Fe$_3$Zn (space group Pm-3m) by HISS (remark: without LO-TO splitting) => highest Γ-point phonon frequency 259 cm⁻¹
MgHfCu2Ga2 (space group P-3m1) by GGA-PBEsol => calculated bandgap energy 0.00 eV